Q: What does PBEsol+D3(BJ) give for Na4HgP2 [R-3m] (+0.75% uniaxial strain along [0001])?
A: The electron effective mass is 0.22 m_e.

Q: What does AM05 give for Al3Y9SO2 [P-3m1]?
A: The density of states within about 0.4 eV of the Fermi level is 0.611 states/eV per atom.